First-principles data

MgAg2SnSe4 (I-42m, tetragonal), +0.75% biaxial strain in the (110) plane
functional: r²SCAN
mean atomic volume: 27.6 Å³ per atom

Hf4CrC2Te (P-6m2, hexagonal)
functional: r²SCAN
remark: doubtful
mean atomic volume: 17.0 Å³ per atom

Ta2Nb2MoP5 (P-6m2), P-6m2 order with 0% unlike pairs
functional: PET-OMAD-S (machine-learned potential)
mean atomic volume: 15.2 Å³ per atom

tricobalt nitride (Co3N) (P6322, hexagonal), -1.5% biaxial strain in the (11-20) plane
functional: SevenNet-l3i5 (machine-learned potential)
mean atomic volume: 9.8 Å³ per atom